Computed values

| compound | symmetry | case | theory | remark | result |
|---|---|---|---|---|---|
| ZnGaInO4 | P2/m, #10 | substitutional Fe on the Ga site (FeGa), with its cations ordered, net spin 4 μB at charge +1 and 5 μB at charge 0 | HISS + one-dimensional multiphonon theory with HSE06 coupling | other routes probably dominate; depends on where the coupling is taken; such values missed their lab check badly, and real capture can be far faster | direct multiphonon electron capture cross-section at 300 K, charge state +1 5.1e-21 cm² |
| 4H-SiC | - | Cl–vacancy defect pair (ClC–VC), on the quasi-cubic site of C and the quasi-cubic site of C, net spin 0 μB at charge +3 and 1 μB at charge +2, in a metastable form at charge +3 | HISS + one-dimensional multiphonon theory with HSE06 coupling | the repulsion is overstated; such values missed their lab check badly, and real capture can be far faster | direct multiphonon hole capture cross-section at 300 K, charge state +2 2.2e-21 cm² |
| β-Si3N4 | - | substitutional Sb on the N site (SbN), on the N site with 3 Si neighbours at a mean 1.74 Å, net spin 0 μB at charge 0 and 1 μB at charge -1 | r²SCAN + one-dimensional multiphonon theory with HSE06 coupling | it has rearranged away from the named sites; one charge is never the lowest (negative U); the carrier changes its orbital on the way; from an extrapolated curve; near or past the s-wave limit, so it only shows fast capture; such values missed their lab check badly, and real capture can be far faster | direct multiphonon electron capture cross-section at 300 K, charge state 0 5.1e-15 cm² |
| monoclinic HfO2 | - | substitutional Te on the O site (TeO), on the O site with 4 Hf neighbours at a mean 2.20 Å, net spin 1 μB at charge +3 and 0 μB at charge +2, in a metastable form at charge +2 | r²SCAN + one-dimensional multiphonon theory with HSE06 coupling | it has rearranged away from the named sites; one charge is never the lowest (negative U); from an extrapolated curve; other routes probably dominate; such values missed their lab check badly, and real capture can be far faster | direct multiphonon electron capture cross-section at 300 K, charge state +3 5.5e-20 cm² |
| wurtzite GaN | P63mc | vacancy of Ga next to a vacancy of N, net spin 1 μB at charge -1 and 0 μB at charge -2 | DD-r²SCAN + one-dimensional multiphonon theory with HSE06 coupling | such values missed their lab check badly, and real capture can be far faster | direct multiphonon electron capture cross-section at 300 K, charge state -1 1e-20 cm² |
| diamond cubic Si | Fd-3m | Rh on Si's site, net spin 0 μB at charge +1 and 1 μB at charge 0 | HISS + one-dimensional multiphonon theory with HSE06 coupling | from an extrapolated curve; other routes probably dominate; such values missed their lab check badly, and real capture can be far faster | direct multiphonon electron capture cross-section at 300 K, charge state +1 9.9e-20 cm² |
| monoclinic Ga2O3 | - | Tc on Ga's site, on the Ga site with 4 O neighbours at a mean 1.84 Å, net spin 1 μB at charge +3 and 2 μB at charge +2, in a metastable form at charge +2 | r²SCAN + one-dimensional multiphonon theory with HSE06 coupling | other routes probably dominate; such values missed their lab check badly, and real capture can be far faster | direct multiphonon electron capture cross-section at 300 K, charge state +3 3.7e-24 cm² |